Calculated properties

Compound & Symmetry & System & Functional & Remark & Result \\
\hline
β-Ga2O3 & C2/m & Pb on Ga's site, on the 4i site with 6 O neighbours at a mean 2.00 Å & r²SCAN with HSE06 band edges & spin-orbit coupling matters here, and is left out; a charge may not be stable; the host's gap may be too narrow; this method missed its lab check & transition level above valence band (+1/0) 3.32 eV; transition level below conduction band (+1/0) 0.88 eV; transition level above valence band (0/-1) 3.39 eV; transition level below conduction band (0/-1) 0.81 eV \\
solid B3N3H3Br3 (SMILES BrB1NB(Br)NB(Br)N1) & - & crystalline molecular solid, Pnma symmetry, primitive-cell Z = 4 & PBE0-D4//rev-vdW-DF2 & the same calculation in rev-vdW-DF2 missed its lab check on differences between like compounds; melting and decomposition are ignored & log10 of the vapor pressure in Pa (25 °C) -1.2; log10 of the vapor pressure in Pa (50 °C) 0.0; log10 of the vapor pressure in Pa (100 °C) 1.9; log10 of the vapor pressure in Pa (150 °C) 3.4; sublimation temperature at a vapor pressure of 1 Torr 379 K \\
amorphous NiSi & - & melt-quenched & r²SCAN on PBEsol geometries & a learned potential made the glass & rough share of the projected density of states at the Fermi level (on Ni) 82 %; rough share of the projected density of states at the Fermi level (on Si) 18 % \\
an O vacancy with added H and F near the interface of amorphous SiO2 on amorphous InGaZnO4 & - & 5.6 Å into the amorphous SiO2 from interface 1 & HISS & one site in one model; not checked against measurements & passivation reaction energy (negative if exothermic) exchanging atoms with H2 molecules and F2 molecules (Fermi level at mid-gap of amorphous InGaZnO4) -5.13 eV; passivation reaction energy (negative if exothermic) from HF (Fermi level at mid-gap of amorphous InGaZnO4) -2.09 eV \\
pristine Cu(111) & - & RuO4 adsorbed on a full inhibitor layer of aniline (bound by aniline → C6H6N* + ½ H2; 5.4 per nm²), less one molecule per cell,, lateral cell area: 1.48 nm² & transition-state theory on r²SCAN+rVV10 & not checked against measurements; it binds more strongly between the inhibitors; the adsorbed precursor is ionized, so this holds only at about one per cell; with estimated vibrations & Arrhenius activation energy of molecular desorption (250 °C) 0.58 eV; log10 of the prefactor of molecular desorption in s⁻¹ (250 °C) 15.4; log10 of the rate constant of molecular desorption in s⁻¹ (150 °C) 8.5; log10 of the rate constant of molecular desorption in s⁻¹ (250 °C) 9.8; log10 of the rate constant of molecular desorption in s⁻¹ (350 °C) 10.7 \\
C & Fd-3m & Ti on C's site, neutral, 1e20 defects/cm³ & HSE06 (partly with r²SCAN force constants) + T-matrix and Boltzmann transport & the same calculation in r2SCAN missed its lab check; from a small supercell, whose images affect the defect strongly & lattice thermal conductivity at 200 K 1170 W/(m K); lattice thermal conductivity at 400 K 493 W/(m K); lattice thermal conductivity at 600 K 416 W/(m K) \\
Si-terminated tetragonal WSi$_2$(112) surface with one Si atom at 2.5 Å depth replaced by Mg & - & - & r²SCAN+rVV10 on rescaled rev-vdW-DF2 geometries & the same calculation in rev-vdW-DF2 missed its lab check on pure metals & substitution energy (Mg taken from solid Mg, Si returned to solid Si) 1.43 eV; segregation energy (from the like site 4.4 Å deep, negative if this site is favored) -0.04 eV \\
Al$_4$Ca as a non-crystalline solid & - & melt-quench model & DFT (PBEsol) & a learned potential made the glass & density of states at the Fermi level 0.43 states/(eV atom); energy above the I4/mmm crystal 0.092 eV/atom \\
clean (110) face of AlAs & - & reaction AsH2C(CH3)3(g) → AsHC(CH3)3* + H* (dissociative adsorption; AsHC(CH3)3 goes to the Al atom and H to the As atom) at two bonded surface atoms (bare Al and bare As), 1.36 nm² slab cell & r²SCAN+rVV10 & - & zero-point correction to the activation barrier (from the adsorbed state) -0.11 eV; zero-point correction to the transition-state energy (relative to the separated reactants) -0.08 eV; zero-point correction to the adsorption energy before reaction 0.02 eV; zero-point correction to the reaction energy (from the separated reactants to the product) 0.00 eV \\
gaseous Ru(OH) & - & name: hydroxoruthenium & PBE0-D3(BJ)//ωB97X-D3(BJ) & not checked against measurements; a ground state's spin is unsure & adiabatic electron affinity 0.90 eV \\
ZnO (P63mc) with Nb on 2.08% of the Zn sites (8.8×10²⁰ cm⁻³) & - & periodic array of neutral dopants, at the undoped r2SCAN lattice, site symmetry m, no spin-orbit coupling & TASK on r²SCAN geometries & not checked against measurements; another form is close in energy, and other methods may prefer it; dopant states pin the Fermi level, so the carrier count is an estimate & share of the conduction band edge on Nb 0.8 %; spin splitting of the conduction band edge (minority minus majority) 0.035 eV \\
amorphous In-Ga-Zn oxide (In:Ga:Zn = 4:1:1) & - & O atom (bonded to 4 In; 3.50 Å from the defect) at interstitial H (charge -1; as a hydroxyl; nearest metals In at 2.6 Å, In at 2.6 Å, Zn at 2.7 Å, In at 2.8 Å and In at 2.8 Å) & DFT (r2SCAN) & not checked against measurements; a learned potential made the glass; metals trap two of the electrons, and in HSE06 such forms are almost never as stable as charge +1; without the cell's charged background, about 0.2 eV higher per unit of positive charge; with the core hole its sign may differ & initial-state O 1s binding-energy shift (relative to its element's mean in the defect-free film) 0.28 eV; initial-state O 1s binding-energy shift (relative to the same atom without the defect) 0.20 eV \\
second transition state in the aqueous oxidation of the Si-H bond of SiH2F-H by HO2⁻ & - & 3 further explicit waters, etchant at 1 mol/L, multistep oxidation; at this point: H-O forms, Si-H breaks, O-O breaks and H transfer & B3LYP-D4/C-PCM & - & Si-H distance (bond to the leaving group) 1.623 Å; magnitude of the imaginary frequency 695 cm-1 \\
Mo(110)-(2×1)-O (θ = 1/2, 3-fold hollow sites) & - & surface Mo atom (bonded to O and 10 Mo, and to O and C of the adsorbate; 1.1 Å below the adsorbate-free surface's top heavy atom) beside intact adsorbed butanal, surface concentration Γ = 0.89 nm⁻² & r²SCAN ΔSCF on r²SCAN+rVV10 geometries & its lab check passed, but had no case like this & core-level Mo 3d5/2 binding energy (from the Fermi level, calibrated to one measured line) 228.33 eV; core-level Mo 3d5/2 binding-energy shift (relative to the substrate's own line) 0.43 eV; initial-state part of the Mo 3d5/2 shift (relative to the substrate's own line) 0.52 eV; final-state (screening) part of the Mo 3d5/2 shift (relative to the substrate's own line) -0.09 eV \\
dissociation of adsorbed Ta(HCl)(NH$_2$)Cl to adsorbed Ta(NH$_2$)Cl and HCl on N-terminated ε-TaN(10$\bar{1}$1) & - & - & harmonic transition-state theory on RPBE//rev-vdW-DF2 & a reactant or product has no intact minimum; further bonds break past the saddle & log10 of the forward rate constant in s⁻¹ (200 °C) 8.3; log10 of the forward rate constant in s⁻¹ (300 °C) 9.0; log10 of the forward rate constant in s⁻¹ (400 °C) 9.6 \\
amorphous HfO$_2$ surface with an OH density of 6.7 nm⁻² & - & reaction Hf(NMe2)4 → HfC8H24N4(H)* (in which the surface's O-H bond parts, with what it took from the surface in brackets; Hf(NMe2)4 = tetrakis(dimethylamido)hafnium) at a full inhibitor layer of hexanethiol (bound by HexSH + OH* → C6H13S* + H2O; 4.2 per nm²), less one molecule per cell,, lateral cell area: 1.19 nm² & ωB97M-V//r²SCAN+rVV10 & not checked against measurements; one patch of a glass that a learned potential made; the reference layer relaxed to a lower form & reaction energy (from the separated reactants to the adsorbed products) -1.32 eV \\
regular O site near the interface between amorphous InGa$_3$Zn$_2$O$_8$ and amorphous Al$_2$O$_3$ on top of it & - & 1.6 Å into the amorphous InGa3Zn2O8 from interface 2, total charge +1, reaction: O-H → H on another O, sought towards the channel's middle & HISS & one path at one site in one model; not checked against measurements & forward barrier 0.69 eV \\
gas-phase reaction Te(NEt2)2 → TeH(NEt2) + EtN=CHMe & - & - & ωB97M-V//PBE0-D3(BJ) & not checked against measurements & reaction enthalpy at 298 K 46.5 kJ/mol; Gibbs energy of reaction at 298 K and 1 bar -13 kJ/mol; Gibbs energy of reaction at 500 K and 1 bar -56 kJ/mol; Gibbs energy of reaction at 700 K and 1 bar -100 kJ/mol \\
gaseous BF2(OH) & - & name: difluoro(hydroxy)borane & ωB97M-V without VV10//ωB97X-D3(BJ) & not checked against measurements & mean static electronic polarizability 2.99 Å³ \\
fragmentation of an isolated RuCl(CO) molecule into RuCl⁻ and CO upon electron attachment & - & - & B2GP-PLYP-D3(BJ)//ωB97X-D3(BJ) & not checked against measurements; a ground state's spin is unsure & thermochemical threshold energy at 0 K 0.56 eV \\
the gas-phase reaction GeH3(NHtBu) → GeH2 + tBuNH2 & - & - & transition-state theory on CCSD(T)//PBE0-D3(BJ) & not checked against measurements & log10 of the high-pressure rate constant in s⁻¹ (200 °C) -11.7; log10 of the high-pressure rate constant in s⁻¹ (300 °C) -7.3; log10 of the high-pressure rate constant in s⁻¹ (400 °C) -4.2 \\
gas-phase reaction ZnH(NEtMe) → Zn(NEtMe) + H & - & - & CCSD(T)//PBE0-D3(BJ) & - & bond dissociation enthalpy at 298 K 351.2 kJ/mol \\
gas-phase oxygen atom transfer reaction Ru(C$_6$H$_6$) + N$_2$O → RuO(C$_6$H$_6$) + N$_2$ & - & - & ωB97M-V//ωB97X-D3(BJ) (ωB97X-V for some structures) & this method missed its lab check on activation energies; DFT didn't confirm the whole path & transition-state enthalpy at 298 K (relative to the separated reactants, triplet path, step 2 of 2) -72.1 kJ/mol \\
2H-MoSe$_2$ & - & Mo-site Re & hybrid DFT (HSE06) & - & zero phonon line (hole capture at charge 0) 0.94 eV; relaxation energy (hole capture at charge 0) 0.20 eV; mean phonon energy (hole capture at charge 0) 20 meV; lower bound on the Huang Rhys factor (hole capture at charge 0) 9.9; classical barrier to nonradiative capture (hole capture at charge 0) 0.71 eV; emission peak if radiative (hole capture at charge 0) 0.75 eV \\